Formula	Functional	Remark	Result	experiment
W(110)/NaTaO3(120) (orthorhombic perovskite structure) stack	r2SCAN+rVV10 with HSE06 band edges	-	electron barrier 0.132 eV	-
SrSn2As2(0001) deposited on BaGeF6(11-20)	r2SCAN+rVV10 with HSE06 band edges	this method failed a lab check: a barrier's change between two metals on one substrate	electron barrier 1.55 eV; hole barrier 7.01 eV	-
monolayer SnSe on NbC(100)	r2SCAN+rVV10 with HSE06 band edges	the sheet didn't stay whole; this method failed a lab check: a barrier's change between two contacts, against spectra	electron barrier 0.407 eV; hole barrier 1.14 eV	-
Ni2Ge(100) deposited on SrO(100)	r2SCAN+rVV10 with HSE06 band edges	this method failed a lab check: a barrier's change between two metals on one substrate	electron barrier 1.64 eV; hole barrier 3.13 eV	-
Ti5Si3 on Si(001)	r2SCAN with HSE06 band edges	this method failed a lab check: a barrier's change between two nitrides or other such compounds on Si or Ge	electron barrier 0.264 eV; hole barrier 0.855 eV	-
I4/mmm In(110) on F-43m GaP(110), fit 2	r2SCAN+rVV10 with HSE06 band edges	this method failed a lab check: a barrier's change between two metals on one substrate	electron barrier 1.41 eV; hole barrier 0.800 eV	In on GaP: Schottky barrier for holes 1.04 eV ((110) face, laterally homogeneous, image-force corrected, I/V)
Rh(110) deposited on ZnSnF6(01-12)	r2SCAN+rVV10 with HSE06 band edges	this method failed a lab check: a barrier's change between two metals on one substrate	electron barrier 0.154 eV; hole barrier 6.17 eV	-
Ti2AlN(10-10) deposited on SnO2(101), lattice match 3	r2SCAN+rVV10 with HSE06 band edges	this method failed a lab check: a barrier's change between two metals on one substrate	electron barrier -0.276 eV; hole barrier 3.13 eV	-